First-principles data

With DFT (r2SCAN), we obtain for WNi5Al4 (P4/mmm) (+1.5% biaxial strain in the (001) plane) a lattice constant a of 2.839 Å, a lattice constant c of 15.01 Å, a density of 8.034 g/cm³, a mean distance to the nearest neighbour of 2.487 Å, a shortest distance from W to its first shell of neighbours of 2.639 Å and a longest distance from W to its first shell of neighbours of 2.839 Å.